Calculated properties

Mg₂NaP₂Rb (No. 99) by r²SCAN+D3(BJ) -> mean electronic relative permittivity 5.684, long-wavelength refractive index (mean over directions) 2.384
F₃Li₂MoNaO₃ (No. 146) by PBEsol -> mean electronic relative permittivity 2.821, long-wavelength refractive index (mean over directions) 1.680, birefringence (extraordinary less ordinary index) -0.128
MoO₆W (No. 6) by SG4 -> mean electronic relative permittivity 5.713, long-wavelength refractive index (mean over directions) 2.390
Cs2Rb2HgBi2 (R-3m) by PBEsol (remark: doubtful) -> mean electronic relative permittivity 6.187, long-wavelength refractive index (mean over directions) 2.487
Ac₄Br₃ClO₄ (No. 107) by PBEsol -> mean electronic relative permittivity 4.457, long-wavelength refractive index (mean over directions) 2.111, birefringence (extraordinary less ordinary index) -0.030
wolframite-type GaTaO4 (P2/c) by PBEsol -> mean electronic relative permittivity 5.076, long-wavelength refractive index (mean over directions) 2.253
CsF₆KSn (No. 156) by PBEsol -> mean electronic relative permittivity 2.222, long-wavelength refractive index (mean over directions) 1.491, birefringence (extraordinary less ordinary index) -0.015
TaOsSb (F-43m) by LDA -> mean electronic relative permittivity 19.81, long-wavelength refractive index (mean over directions) 4.450, birefringence (extraordinary less ordinary index) 0.000
Al₄Ga₃LaO₁₂ (No. 8) by PBEsol -> mean electronic relative permittivity 3.712, long-wavelength refractive index (mean over directions) 1.927
O₁₀Pb₄STe (No. 8) by r2SCAN -> mean electronic relative permittivity 4.128, long-wavelength refractive index (mean over directions) 2.032
HfSn2SiO8 (Immm) by PBEsol -> mean electronic relative permittivity 4.399, long-wavelength refractive index (mean over directions) 2.098
chalcopyrite AgAlTe₂ by PBEsol (remark: doubtful) -> mean electronic relative permittivity 9.123, long-wavelength refractive index (mean over directions) 3.020
BeAg2SiSe4 (I-4) by PBEsol (remark: doubtful) -> mean electronic relative permittivity 8.278, long-wavelength refractive index (mean over directions) 2.877
As₂CaIn₂O₇ (No. 155) by PBEsol -> mean electronic relative permittivity 3.529, long-wavelength refractive index (mean over directions) 1.879
CdMgO₆Sn₂ (No. 146) by PBEsol -> mean electronic relative permittivity 4.378, long-wavelength refractive index (mean over directions) 2.092
CsRbBrI (P4/mmm) by PBEsol -> mean electronic relative permittivity 2.726, long-wavelength refractive index (mean over directions) 1.651